First-principles data

[r²SCAN] Au4Zn3 [Im-3m]: calculated energy band gap = 0.00 eV